Calculated properties

RPBE gives Ti at the Σ9 (114)[1-10] symmetric tilt grain boundary in fcc Ir (one solute atom per 1.25 nm²) (remark: the same calculation in r2SCAN missed its lab check) a segregation energy at the preferred site with respect to the substitutional position in bulk Ir (negative = exothermic) of -0.42 eV.
RPBE gives P segregated to the coincidence interface between Ir(111) and TiN(001) (1.02 nm² of interface per solute atom, surface cell ratio 16:11, relative rotation 4.3°, residual TiN strain 3.6% / 0.3%) (remark: not checked against measurements; an idealized interface, with no sites tried inside the TiN) a segregation energy at the preferred site with respect to the substitutional position in bulk Ir (negative = exothermic) of -1.28 eV.